[r2SCAN] CsCl-type LiPd (Pm-3m), +1% biaxial strain in the (111) plane: computed energy band gap = 0.00 eV
[HISS] V2IrC (R-3m): computed energy band gap = 0.00 eV
[PBEsol+DMFT] Rh3Zn2Sb (P-3m1), +1% axial strain in the [11-20] direction: computed energy band gap = 0.00 eV
[PBEsol] C49 ZrSi2, at a pressure of 6 GPa: computed energy band gap = 0.00 eV; vs lab value: ZrSi2 (Cmcm) at ambient pressure: band gap 0 eV (metallic, no gap)
[HSE06] AgMgZn4 (P-6): computed energy band gap = 0.00 eV
[r2SCAN] TaNb3V4Al4 (Pmm2): computed energy band gap = 0.00 eV
[HSE06] Zn5SeTe4 (I-4): computed energy band gap = 2.21 eV
[HSE06] NaAg3Br3I (Cm): computed energy band gap = 2.95 eV
[PBEsol] HfZrPd4 (F-43m), lattice fixed to that of HfZrNi4: computed energy band gap = 0.00 eV
[LDA] CdGaSn2 (P4/mmm), lattice fixed to that of InGaSn2 (remark: doubtful: it relaxed to a cell whose proportions differ from the given one's by over 8%): computed energy band gap = 0.00 eV
[TPSS] CaPtSiN (P4/nmm): computed energy band gap = 0.00 eV
[r2SCAN] Ta8Al2SiGe (P422): computed energy band gap = 0.00 eV
[r2SCAN] PbMg2SeTe2 (Cm): computed energy band gap = 1.69 eV
[HSE06] CsZnCuSe2 (Cmme): computed energy band gap = 3.01 eV
[HSE12s] TiNb2Ni3 (P4/mmm) (remark: doubtful: it relaxed to a cell whose proportions differ from the given one's by over 8%): computed energy band gap = 0.00 eV
[HSE06] Ga2ZnSnN4 (Pm): computed energy band gap = 1.51 eV